First-principles data

At the r²SCAN+rVV10 shifted to the HSE06 gap level, KNp2Rb3Te6 (space group C2/m) shows a calculated E_onset − E_g of 0.20 eV, a threshold energy for direct absorption of 10 per micrometer of 1.86 eV, a direct-transition absorption coefficient α(589 nm) of 11 per μm and a theoretical maximum power conversion efficiency of a 0.5 μm thick solar cell from direct absorption of 26.5 %. At the r²SCAN+rVV10 shifted to the HSE06 gap level, CsAgHgSe2 (space group Cmme) shows a calculated E_onset − E_g of 0.50 eV, a threshold energy for direct absorption of 10 per micrometer of 2.80 eV, a direct-transition absorption coefficient α(589 nm) of 0.00 per μm and a theoretical maximum power conversion efficiency of a 0.5 μm thick solar cell from direct absorption of 10.8 %.